Simulation summary

When Cu₅As (Cmmm) is calculated with r²SCAN, the plasma energy is 6.62 eV, the root-mean-square Fermi velocity is 8.32 ×10⁵ m/s, the ρλ is 9.72 ×10⁻¹⁶ Ω m², the min. plasma freq. is 6.10 eV, the max. plasma freq. is 7.11 eV and the resistivity–mean free path product along the best axis is 8.64 ×10⁻¹⁶ Ω m². When PbPt₂O₄ (P1̄) is calculated with r²SCAN, the plasma energy is 2.64 eV, the root-mean-square Fermi velocity is 3.21 ×10⁵ m/s, the ρλ is 28.5 ×10⁻¹⁶ Ω m², the min. plasma freq. is 1.51 eV, the max. plasma freq. is 3.95 eV and the resistivity–mean free path product along the best axis is 17.5 ×10⁻¹⁶ Ω m². When Ba2PdAg3Bi4 (P-4m2) is calculated with r²SCAN+rVV10, the plasma energy is 3.94 eV, the root-mean-square Fermi velocity is 6.27 ×10⁵ m/s, the ρλ is 21.6 ×10⁻¹⁶ Ω m², the min. plasma freq. is 2.43 eV, the max. plasma freq. is 4.50 eV and the resistivity–mean free path product along the best axis is 17.1 ×10⁻¹⁶ Ω m². We ran r²SCAN on Sc2PtSi (P21/m) and found that its plasma energy is 2.13 eV, its root-mean-square Fermi velocity is 4.40 ×10⁵ m/s, its ρλ is 52.8 ×10⁻¹⁶ Ω m², its min. plasma freq. is 0.82 eV, its max. plasma freq. is 3.27 eV and its resistivity–mean free path product along the best axis is 25.3 ×10⁻¹⁶ Ω m². When V₅Mo₄Cr₂ (P1̄) is calculated with r²SCAN, the plasma energy is 4.10 eV, the root-mean-square Fermi velocity is 3.41 ×10⁵ m/s, the ρλ is 11.0 ×10⁻¹⁶ Ω m², the min. plasma freq. is 3.32 eV, the max. plasma freq. is 5.01 eV and the resistivity–mean free path product along the best axis is 7.95 ×10⁻¹⁶ Ω m². We ran r²SCAN on Fe₅Ni₆Zn (Immm) and found that its plasma energy is 5.70 eV, its root-mean-square Fermi velocity is 4.77 ×10⁵ m/s, its ρλ is 10.9 ×10⁻¹⁶ Ω m², its min. plasma freq. is 5.56 eV, its max. plasma freq. is 5.89 eV and its resistivity–mean free path product along the best axis is 9.30 ×10⁻¹⁶ Ω m². When Sc₆Cu₇Zn₁₆ (Fm3̄m) is calculated with r²SCAN, the plasma energy is 2.41 eV, the root-mean-square Fermi velocity is 3.14 ×10⁵ m/s and the ρλ is 28.6 ×10⁻¹⁶ Ω m². We ran r²SCAN on NbIrP (P6̄2m) and found that its plasma energy is 2.15 eV, its root-mean-square Fermi velocity is 2.06 ×10⁵ m/s, its ρλ is 25.3 ×10⁻¹⁶ Ω m², its min. plasma freq. is 2.04 eV, its max. plasma freq. is 2.35 eV and its resistivity–mean free path product along the best axis is 17.0 ×10⁻¹⁶ Ω m².